bare NiAl(110), N atom (bonded to 3 C and Al) of intact adsorbed AlH3(NMe3), coverage 1.08 per nm² by RPBE ΔSCF on r2SCAN+rVV10 geometries (remark: its lab check passed, but had no case like this; the hole is probably overscreened in this small cell) -> BE(N 1s) relative to the Fermi edge with single-line experimental calibration 401.52 eV